With DFT-PBE, we obtain for CuBiS2 (P3m1) a DOS near EF (about ±0.2 eV) of 0.551 states/eV per atom.
With DFT-r2SCAN, we obtain for an isolated sheet of AlCl3 a cell length a of 5.946 Å, an average nearest-neighbor distance of 2.323 Å, a vertical height h between the lowest and highest atoms of 2.651 Å, a shortest Cl–neighbor distance in the first coordination shell of 2.323 Å and a first-shell Cl bond distance (max.) of 2.323 Å.
Calculations on VHfTaC3 (P-3m1) with DFT-PBE yield a cell length a of 3.156 Å, a lattice parameter c of 15.24 Å, a density of 11.28 g/cm3, an average nearest-neighbor distance of 2.197 Å, a shortest Hf–neighbor distance in the first coordination shell of 2.260 Å and a first-shell Hf bond distance (max.) of 2.312 Å.
Calculations on Fe3Pt2Ni3 (Pmmm) (+0.5% biaxial strain in the (010) plane) with DFT-PBEsol yield a DOS near EF (about ±0.2 eV) of 0.712 states/eV per atom, a spin polarisation of the electronic states near the Fermi level of -43.34 %, a max. atomic spin moment ms of 2.856 Bohr magnetons, an E(ε) − E(0) of 0.557 meV/atom and a mean in-plane stress (negative in compression) of 1.473 GPa.